r2SCAN + spin-orbit coupling gives free carriers (electrons) in K2NiF4-type dicalcium germanate a (PF/τ)_max (300 K) of 2.8 ×10¹⁰ W/(m K² s), a (PF/τ)_max (600 K) of 7.9 ×10¹⁰ W/(m K² s) and a (PF/τ)_max (900 K) of 15 ×10¹⁰ W/(m K² s).
r2SCAN + spin-orbit coupling predicts that hole transport in A-type dipraseodymium trioxide has a (PF/τ)_max (300 K) of 34 ×10¹⁰ W/(m K² s), a (PF/τ)_max (600 K) of 55 ×10¹⁰ W/(m K² s) and a (PF/τ)_max (900 K) of 61 ×10¹⁰ W/(m K² s).
r2SCAN + spin-orbit coupling predicts that electrons in LiGa(NH2)4 in P21 has a (PF/τ)_max (300 K) of 2.8 ×10¹⁰ W/(m K² s), a (PF/τ)_max (600 K) of 7.8 ×10¹⁰ W/(m K² s) and a (PF/τ)_max (900 K) of 14 ×10¹⁰ W/(m K² s).
r2SCAN + spin-orbit coupling predicts that free carriers (electrons) in Bi$_2$OSe$_2$ in #129 (remark: The undoped crystal's own electrons and holes change the coefficient by 10 μV/K or more up to 10¹⁹ per cm³ at 600 K and up to 10¹⁹ at 900 K, and the second set's often at heavier doping and lower temperature too. Those values hang on the gap, and on giving electrons and holes the same relaxation time. r2SCAN usually makes a gap too narrow. HSE06 gives these bands a gap of 0.48 eV) has a (PF/τ)_max (300 K) of 14 ×10¹⁰ W/(m K² s), a (PF/τ)_max (600 K) of 26 ×10¹⁰ W/(m K² s) and a (PF/τ)_max (900 K) of 47 ×10¹⁰ W/(m K² s).
HSE06 + spin-orbit coupling gives holes in PtBaO₂ in Cmcm, no. 63 a (PF/τ)_max (300 K) of 42 ×10¹⁰ W/(m K² s), a (PF/τ)_max (600 K) of 61 ×10¹⁰ W/(m K² s) and a (PF/τ)_max (900 K) of 71 ×10¹⁰ W/(m K² s).
r2SCAN + spin-orbit coupling gives hole transport in ordered In$_{0.75}$Ga$_{0.25}$P in #215 a (PF/τ)_max (300 K) of 15 ×10¹⁰ W/(m K² s), a (PF/τ)_max (600 K) of 43 ×10¹⁰ W/(m K² s) and a (PF/τ)_max (900 K) of 78 ×10¹⁰ W/(m K² s).
r2SCAN + spin-orbit coupling predicts that hole transport in ordered Cd$_{0.5}$Zn$_{0.5}$Se in #31 has a (PF/τ)_max (300 K) of 4.7 ×10¹⁰ W/(m K² s), a (PF/τ)_max (600 K) of 16 ×10¹⁰ W/(m K² s) and a (PF/τ)_max (900 K) of 30 ×10¹⁰ W/(m K² s).
r2SCAN + spin-orbit coupling predicts that hole transport in CdIn$_4$As$_4$S in #160 (remark: The undoped crystal's own electrons and holes change the coefficient by 10 μV/K or more up to 10¹⁸ per cm³ at 300 K, up to 10¹⁹ at 600 K and up to 10²⁰ at 900 K, and the second set's often at heavier doping and lower temperature too. Those values, of which some even have their sign reversed, hang on the gap, and on giving electrons and holes the same relaxation time. r2SCAN usually makes a gap too narrow. HSE06 gives these bands a gap of 0.39 eV) has a (PF/τ)_max (300 K) of 2.7 ×10¹⁰ W/(m K² s), a (PF/τ)_max (600 K) of 9.0 ×10¹⁰ W/(m K² s) and a (PF/τ)_max (900 K) of 19 ×10¹⁰ W/(m K² s).